Simulation summary

a-In–Ga–Zn–O with cation ratio In:Ga:Zn = 3:2:1, O atom (bonded to 1 In, 1 Ga and 1 Zn; 2.68 Å from the defect) at interstitial H (charge -1; as H on metal; nearest metals In at 1.9 Å, In at 1.9 Å, Zn at 2.3 Å, In at 2.7 Å and Ga at 3.3 Å) by r2SCAN meta-GGA (remark: such values missed their lab check; a learned potential made the glass; usually not the lowest form at this charge) -> C_Q(¹⁷O) 5.06 MHz, quadrupolar asymmetry parameter ηQ 0.49
amorphous In-Ga oxide (In:Ga = 1:5), O atom (bonded to 2 In and 1 Ga; 3.19 Å from the defect) at interstitial H (charge -1; as H on metal; nearest metals Ga at 1.6 Å, Ga at 2.1 Å, In at 2.9 Å, Ga at 3.0 Å and Ga at 3.0 Å) by HSE06 on r2SCAN geometries (remark: such values missed their lab check; a learned potential made the glass; usually not the lowest form at this charge) -> C_Q(¹⁷O) 4.90 MHz